We ran DFT (PBEsol) on the Pb impurity on the (110) surface of Mo (Im-3m) (substitutional Pb on a step-edge Mo site of unreconstructed vicinal (5 4 -1), 11.5 Å wide terraces, one Pb every 8.1 Å along the [1-11] step direction) and found that its vertical position with respect to the bulk-terminated step edge (positive upward) is 0.40 angstrom, its lateral position relative to the bulk-terminated step edge (lower-terrace side positive) is 0.20 angstrom and its shortest lead-molybdenum distance is 2.82 angstrom.